Calculated properties

crystal; space group; case; functional; remark; result
AlTi2C MAX phase; -; -; r2SCAN+rVV10; -; N(E) within ~0.4 eV of E_F 0.359 states/eV per atom
intermetallic VAgAl2; P4/mmm; point defect Al_Ag⁰, 32-atom cell, chemical potentials of the pure elements; AM05; doubtful: it includes the strain energy of another functional's geometry; E_f 0.75 eV
Cs2U2O7; C2/m; -; PBEsol; -; "cell parameter a 14.49 angstrom; b-axis length 4.298 angstrom; c lattice constant 7.502 angstrom; β (conventional cell) 113.3 deg"
Nb3TeCl7; P-3m1; sheet, 2 layers; r2SCAN+D3(BJ); doubtful: the result may have an error that comes from the set-up or the analysis; m_e* 2.23 m_e
lutetium indium oxide LuInO3; Pnma; -; HSE06; -; calculated band gap E_g 4.10 eV
Nb8Ir; Fmmm; (010) surface, 9.7 Å film; vdW-DF3-opt1; doubtful: it includes the strain energy of another functional's geometry; surface energy 3.02 J/m²
tetragonal perovskite HfSrO3; -; point defect Sc_Sr, 1 in every 6 substituted; PBEsol; -; "cell spin magnetic moment 0.938 μB; largest on-site spin moment 0.542 μB"
Hf2Au8Zn; Immm; -; PBEsol; -; N(E) within ~0.4 eV of E_F 0.309 states/eV per atom